Computed values

HSE06+BSE run on MgBe3Se4 [P-43m], +3% biaxial strain in the (001) plane, other dimensions held finished: RI at 589 nm (incl. excitons) = 2.591
HSE06+BSE run on wurtzite MgTe [P63mc], +3.6% shear strain between [1-100] and [11-20] finished: RI at 589 nm (incl. excitons) = 2.747
G0W0+BSE run on B4 MgS finished: RI at 589 nm (incl. excitons) = 2.141; vs experiment: MgS (Fm-3m): refractive index 2.268 (at 589 nm, 298 K)
HSE06+BSE run on YSeF [C2/m, monoclinic] finished: RI at 589 nm (incl. excitons) = 2.428
HSE06+BSE run on cubic Ba2BiTaO6 [Fm-3m], at 2.5 GPa finished: RI at 589 nm (incl. excitons) = 2.384
HSE06+BSE run on Sc2In2Al3N7 [Cm, monoclinic], -2.4% uniaxial strain parallel to [010] finished: RI at 589 nm (incl. excitons) = 2.698
HSE06+BSE run on Ge3Cl2Br4 [P-3m1, trigonal] finished: RI at 589 nm (incl. excitons) = 2.680
HSE06+BSE run on normal spinel MgAl2O4 finished: RI at 589 nm (incl. excitons) = 1.809; vs experiment: refractive index 1.72 (mean index)
HSE06+BSE run on orthorhombic-I HfO2, +4.5% [001]/[010] shear strain finished: RI at 589 nm (incl. excitons) = 2.221; vs experiment: unstrained HfO2 (phase not stated): refractive index 1.95 (infrared)
HSE06+BSE run on H4Hg2N2BrCl [Pmm2, orthorhombic], -1.2% isotropic strain within the (001) plane finished: RI at 589 nm (incl. excitons) = 2.131
HSE06+BSE run on BaSiN2 [I-42d, tetragonal] finished: RI at 589 nm (incl. excitons) = 2.476
HSE06+BSE run on Al2SSe2 [I41md, tetragonal] finished: RI at 589 nm (incl. excitons) = 2.362
HSE06+BSE run on La3Y2LuO9 [P3m1, trigonal] finished: RI at 589 nm (incl. excitons) = 2.151
HSE06+BSE run on BeSe [P-3m1, trigonal], constrained to the BeS lattice finished: RI at 589 nm (incl. excitons) = 2.602
G0W0+BSE run on monoclinic ZrO2 [P21/c] finished: RI at 589 nm (incl. excitons) = 2.291; vs experiment: refractive index 2.19 (baddeleyite, at 589 nm, single value)
G0W0+BSE run on GaBN2 [R3m, rhombohedral] finished: RI at 589 nm (incl. excitons) = 2.318
HSE06+BSE run on Ruddlesden-Popper Sr2SnO4 [I4/mmm], at 6 GPa finished: RI at 589 nm (incl. excitons) = 2.022
HSE06+BSE run on CsKH2Br4 [I422] finished: RI at 589 nm (incl. excitons) = 1.878
G0W0+BSE run on HfSn2O6 [P-31m, trigonal] finished: RI at 589 nm (incl. excitons) = 2.062
G0W0+BSE run on HfGeN2O [Cc] finished: RI at 589 nm (incl. excitons) = 2.164
HSE06+BSE run on Ga5AlB2N8 [P3m1], at 6 GPa finished: RI at 589 nm (incl. excitons) = 2.318
HSE06+BSE run on Sc4SiGeO10 [I-4m2, tetragonal] finished: RI at 589 nm (incl. excitons) = 1.954
HSE06+BSE run on Ge2H4O2SSe [Pc, monoclinic], external pressure of 4 GPa finished: RI at 589 nm (incl. excitons) = 2.422
HSE06+BSE run on Sr2Sc2O5 [P4/mmm, tetragonal], constrained to the Sr2Lu2O5 lattice finished: RI at 589 nm (incl. excitons) = 2.084